{"compound": "TiCu2Ni3", "space_group": "Imm2", "method": "r2SCAN meta-GGA", "mean nearest-neighbour (NN) distance of nickel for a coordination number of 6 [Å]": 2.455}
{"compound": "NiRu7Si12", "space_group": "C222, orthorhombic", "method": "r2SCAN meta-GGA", "mean nearest-neighbour (NN) distance of nickel for a coordination number of 6 [Å]": 2.379}
{"compound": "Ba4Co3NiGa8", "space_group": "Cm", "method": "r2SCAN meta-GGA", "mean nearest-neighbour (NN) distance of nickel for a coordination number of 6 [Å]": 2.477, "mean nearest-neighbour (NN) distance of cobalt for a coordination number of 6 [Å]": 2.458}
{"compound": "NiF5", "space_group": "C2/c, monoclinic", "method": "rev-vdW-DF2", "mean nearest-neighbour (NN) distance of nickel for a coordination number of 6 [Å]": 1.798}
{"compound": "La18Ir3CoNi2", "space_group": "P-1", "method": "DFT (PBEsol)", "mean nearest-neighbour (NN) distance of nickel for a coordination number of 6 [Å]": 2.791}
{"compound": "ZrTaCo2Ni2", "space_group": "Imm2, orthorhombic", "method": "DFT (PBEsol)", "mean nearest-neighbour (NN) distance of nickel for a coordination number of 6 [Å]": 2.380}